Simulation summary

With r2SCAN+rVV10//rev-vdW-DF2, we obtain for iPr-dad adsorbed on Al-terminated NiAl(100) (iPr-dad: 1,4-diisopropyl-1,4-diazabutadiene) (remark: the same calculation in rev-vdW-DF2 missed its lab check) an adsorption energy (negative if bound) of -4.47 eV and a formation energy (against CH4(g), NH3(g) and H2(g)) of 4.93 eV.